Within PBE+D3(BJ), orthorhombic ordered W0.5Mo0.5Se2 in Pmmn (uniaxial [010] strain of -1%) is found to have a largest Mo–ligand distance in the first coordination shell of 2.531 Å and an average transverse strain of 0.061 %.